Calculated properties

When Y3ScPt4Sb4 [P-43m] is calculated with DFT (LDA), the volume is 22.0 Å^3/atom.
When La2RhPtGa6 [Amm2] is calculated with DFT-HSE06, the volume is 20.0 Å^3/atom.